Simulation summary

Formula  Space group  Theory  Formation energy [eV/atom]
Au2HgIn3  Pn-3m  r²SCAN  -0.23
germane  I4/mmm  r2SCAN+rVV10  0.37
LiCr2O4  Imma  r2SCAN+U  -2.18
FeNiGe  Pnma  GGA-PBE  -0.15